Simulation summary

BaSrIrBiO6 [P1] | HSEsol (remark: doubtful) | enthalpy of mixing ΔH_mix from the P-1 end members Ba₂IrBiO₆ and Sr₂IrBiO₆: 9.253 meV atom⁻¹